First-principles data

With PW6B95-D3(BJ)//ωB97X-D3(BJ), we obtain for the reactant complex of the gas-phase insertion NiCl2 + SiHCl → Ni(SiHCl2)Cl (triplet) (remark: not checked against measurements) a ΔH(298 K) relative to separated reactants of -114.2 kJ mol⁻¹.

Calculations on an intermediate of the gas-phase reaction Mo(N(CH3)2)4 + Si(NH2)4 → Mo(N(CH3)2)3(NH2) + Si(NH2)3(N(CH3)2) (singlet, with both the old and the new bonds; second reactant: a molecular model of an amino group; surface modeled: silicon nitride) with r2SCAN-D4//ωB97X-D3(BJ) (remark: not checked against measurements; spin-contaminated) yield a ΔH(298 K) relative to separated reactants of 7.1 kJ mol⁻¹.

Calculations on the reactant complex of the gas-phase protolysis PtCl2(CO)2 + CH3SH → Pt(CH3S)Cl(CO)2 + HCl (singlet) with PW6B95-D3(BJ)//ωB97X-D3(BJ) (remark: not checked against measurements) yield a ΔH(298 K) relative to separated reactants of -22.2 kJ mol⁻¹.

With r2SCAN-D4//ωB97X-D3(BJ), we obtain for the reactant complex of the gas-phase protolysis Ir(cod)Cp + HI → Ir(cod)I + CpH (singlet; cod: 1,5-cyclooctadiene) (remark: not checked against measurements) a ΔH(298 K) relative to separated reactants of -29.7 kJ mol⁻¹.

Calculations on the reactant complex of the gas-phase abstraction Cu(dmap)2 + OH → Cu(CH3N(CH3)CH2C(CH3)O)(dmap) + H2O (singlet; dmap: 1-dimethylamino-2-propoxide) with ωB97M-V//ωB97X-D3(BJ) (remark: not checked against measurements) yield a ΔH(298 K) relative to separated reactants of -84.1 kJ mol⁻¹.

Calculations on the reactant-side complex (gas-phase protolysis, W(OH)3F3 + H2O → W(OH)4F2 + HF) (total electron spin 0) with PW6B95-D3(BJ)//ωB97X-D3(BJ) (remark: not checked against measurements) yield a ΔH(298 K) relative to separated reactants of -36.5 kJ mol⁻¹.

With PW6B95-D3(BJ)//ωB97X-D3(BJ), we obtain for the reactant complex of the gas-phase protolysis TaClF4 + HCl → TaCl2F3 + HF (singlet) (remark: not checked against measurements) a ΔH(298 K) relative to separated reactants of -25.8 kJ mol⁻¹.

Calculations on an intermediate of the gas-phase protolysis Ir(hfac)(CO)2 + N2H4 → Ir(NH2NH)(CO)2 + Hhfac (singlet, whose only reacting bonds are the old H-N and the new Ir-N; Hhfac: hexafluoroacetylacetone (enol), hfac: hexafluoroacetylacetonate) with PW6B95-D3(BJ)//ωB97X-D3(BJ) (remark: not checked against measurements) yield a ΔH(298 K) relative to separated reactants of 20.7 kJ mol⁻¹.